Calculated properties

| compound | system | theory | remark | per-molecule reaction energy ΔE_r (from the uncoated surface and gaseous reactant, ΔE_r < 0 favorable) [eV] |
|---|---|---|---|---|
| clean Al(111) single-crystal surface | ordered monolayer of the alcohol C12H26O (R-OH → RO* + ½ H2, R = dodecyl), 3.63 molecules per nm², 1 per cell | r2SCAN+rVV10 on rev-vdW-DF2 geometries | not checked against measurements; a thicker slab binds a little more weakly | -1.94 |
| pristine GaN(101̄0) | ordered monolayer of the alcohol C4H10O (R-OH → RO* + H*, R = butyl, H* on a surface anion), 4.06 molecules per nm², 2 per cell | BEEF-vdW on rev-vdW-DF2 geometries | not checked against measurements | -2.41 |
| (001) face of bare monoclinic ZrO₂ | ordered monolayer of the amine C18H39N (R-NH2 → RNH2*, R = octadecyl), 3.73 molecules per nm², 1 per cell | r2SCAN+rVV10 on rev-vdW-DF2 geometries | not checked against measurements; the surface may rebuild to a lower form | -3.02 |
| clean Ir(111) single-crystal surface | ordered monolayer of the phosphonic acid C10H6F17O3P (R-PO(OH)2 → RPO3H* + ½ H2, R = 1H,1H,2H,2H-perfluorodecyl), 2.62 molecules per nm², 1 per cell | BEEF-vdW on rev-vdW-DF2 geometries | not checked against measurements; a thicker slab probably binds a little more strongly | -1.38 |